{"compound": "cubic silicon", "space_group": "Fd-3m", "system": "cleavage fracture on a (111) plane decorated with P_Si substitutional defects, 7.8 P atoms/nm² (1 per primitive in-plane cell), charge-neutral supercell, cleaved between atomic layers 2.36 Å apart", "method": "DFT (r2SCAN)", "remark": "not checked against measurements", "change in relaxed work of separation per P atom (bulk-to-surface segregation energy, negative if embrittling) [eV]": -1.54, "relaxed (W_sep − W_sep,pure)/W_sep,pure [%]": -61.4, "energy per unit cross-sectional area to cleave into two relaxed surfaces [J/m²]": 1.211}
{"compound": "Ge", "space_group": "Fd-3m", "system": "cleavage through a sheet of P on Ge sites in the (111) plane, 1.79 P per nm² or 1 per 4 primitive cells of the plane, neutral cell, cut between atomic planes 2.46 Å apart", "method": "DFT (r2SCAN)", "remark": "not checked against measurements; less certain, as the guest may lift the face's reconstruction", "change in relaxed work of separation per P atom (bulk-to-surface segregation energy, negative if embrittling) [eV]": -1.30, "relaxed (W_sep − W_sep,pure)/W_sep,pure [%]": -16.0, "energy per unit cross-sectional area to cleave into two relaxed surfaces [J/m²]": 1.956}